Compound	Method	Remark	Result
a-Zn0.6Ti0.4O1.4/GaN	dielectric-dependent PBE0	a learned potential made the glass	computed Eg,ins 4.797 eV
interface between Cu3Au (111) and KCl (110) (rock salt type)	r2SCAN+rVV10	this method failed a lab check: a work of adhesion's change between two substrates	work of separation 0.46 J m-2; Wad (capped at 2γ_metal) 0.46 J m-2; Young contact angle θY 136 °
Cr3Si in contact with Si (110), with interfacial Ba	r2SCAN meta-GGA	-	energy per unit interface area 1.61 J m-2
crystalline TaWN2 on amorphous HfO2	r2SCAN with HSE06 band edges	a learned potential made the glass; doubtful	p-type barrier height 3.669 eV